DFT results

Q: What does PET-MAD, anharmonic (SCPH), on a structure that the potential relaxed and DFT didn't give for cubic Mg2RhH6 [#225] (temperature: 50)?
A: The lowest static frequency in the superlattice at 50 K by SCPH in a learned potential is 77 cm⁻¹, the static frequency of the softest mode that doubles the cell at 50 K by SCPH in a learned potential is 93 cm⁻¹, the static frequency of the lowest optical mode at Γ at 50 K by SCPH in a learned potential is 142 cm⁻¹, the anharmonicity σ at 50 K by SCPH in a learned potential is 0.39, the volume at 50 K by SCPH in a learned potential is 8.60 Å³ per atom and the vibrational free energy at 50 K by SCPH in a learned potential is 133.9 meV per atom.